Calculated properties

We ran r2SCAN on an O atom (bonded to 1 In, 1 Ga and 2 Zn; 3.28 Å from the defect) at an O vacancy (charge +2; the missing O was bonded to 1 Ga and 2 Zn; nearest metals Zn at 2.1 Å, Zn at 3.1 Å, Zn at 3.3 Å, Zn at 3.4 Å and In at 3.4 Å) in underdense amorphous InGaZnO₄ of density 5.24 g/cm³ (remark: such values missed their lab check; a learned potential made the glass; includes a lasting rearrangement of the glass) and found that its quadrupole coupling C_Q of ¹⁷O is 1.16 MHz and its field-gradient asymmetry η is 0.30.